Computed values

According to DFT (PBE), Hf on the Ti site (HfTi) in C54 TiSi₂ (1 of 12 replaced) has an energy of substitution of 0.35 eV.
At the MACE-MPA-0 (machine-learned potential) level, the (100) surface of Co1 Cr1 Cu1 [Imm2] (thickness t = 6.2 Å) shows a specific surface energy of 2.09 J m-2.
According to PET-MAD-S 1.6 (machine-learned potential), Sn on the Sc site (SnSc) (site 1 of 2) in In2 N5 Sc3 [C2/m] (1 of 9 replaced) has an energy of substitution of 4.88 eV.
At the DFT (PBEsol) level, Ge1 Si3 W2 [Amm2] shows a min. optical phonon freq. at Γ (imag. as negative) of 136.9 1/cm.
According to DFT (PBEsol), a neutral O monovacancy (VO) (site 2 of 3) in K1 La1 O6 Ti2 [Amm2] (40-atom cell, μ_i = μ_i(pure element)) has a defect formation enthalpy ΔH_f of 4.79 eV.
At the PET-MAD-S 1.6 (machine-learned potential) level, the (010) surface of Sb2 Sn2 Te5 [Cm] (thickness t = 6.2 Å) shows a specific surface energy of 0.11 J m-2.
At the SevenNet-0 (machine-learned potential) level, Mg on the Ag site (MgAg) (site 2 of 2) in Ag3 Cu3 N2 [P4̄m2] (1 of 12 replaced) shows an energy of substitution of -1.68 eV.
According to r2SCAN+D3(BJ), a neutral Se antisite on the S site (SeS) in S1 Se3 W2 [P1̄] (periodic cell with 24 atoms) has an average outward displacement of the defect's nearest neighbors of 0.026 Å and a largest atomic shift in the host crystal of 0.037 Å.
According to DFT-LDA, a neutral Cu monovacancy (VCu) (site 1 of 2) in Ba1 Cu3 O4 [Cmmm] (periodic cell with 32 atoms) has an average outward displacement of the defect's nearest neighbors of 0.126 Å and a largest atomic shift in the host crystal of 0.128 Å.
At the r2SCAN+D3(BJ) level, Cd1 S2 Sn1 [R3m] shows a calculated E_g^dir of 1.022 eV.
At the DFT (PBEsol) level, Cl1 Cr1 O4 Sr2 [Pbcm] shows a maximum site-projected spin moment of 0.700 μ_B.
At the DFT (PBE) level, a neutral Al antisite on the Fe site (AlFe) (site 1 of 2) in Al1 Bi1 Fe2 O6 [R3] (40-atom cell, μ_i = μ_i(pure element)) shows a defect formation enthalpy ΔH_f of -4.13 eV.